Calculated properties

1. PbSn₂ZnTe₄ (P2/m): vdW-DF-C09 (remark: doubtful: it includes the strain energy of another functional's geometry) formation enthalpy -0.27 eV/atom
2. WRuCu (I4mm): PET-OMat-S (machine-learned potential) formation enthalpy 0.16 eV/atom
3. BaAl2Mn2O8 (P-3): r2SCAN formation enthalpy -2.52 eV/atom
4. Sr₃Sc₂Cu₂O₅Se₂ (I4/mmm): PBEsol formation enthalpy -2.47 eV/atom
5. TaW₆Ru (P4/mmm): rev-vdW-DF2 (remark: doubtful: it includes the strain energy of another functional's geometry) formation enthalpy 0.04 eV/atom
6. CrMn₂Br₆ (C2/m): rev-vdW-DF2 formation enthalpy -0.90 eV/atom
7. AlIn₂N₂P (Imm2): r2SCAN formation enthalpy -0.43 eV/atom
8. ordered Zr₀.₂Ti₀.₈N (I4/mmm): TM (remark: doubtful: it includes the strain energy of another functional's geometry) formation enthalpy -1.80 eV/atom
9. NiIn2SnO6 (R3): r2SCAN+rVV10 (remark: doubtful: it includes the strain energy of another functional's geometry) formation enthalpy -1.74 eV/atom
10. HfSiC₂ (Pmc2₁): r2SCAN (remark: doubtful) formation enthalpy -0.31 eV/atom
11. Au₂Ni₂SnBi (Cmcm): PET-OMat-S (machine-learned potential) formation enthalpy -0.04 eV/atom
12. K₂FeF₅ (P4/mmm): PBEsol formation enthalpy -2.51 eV/atom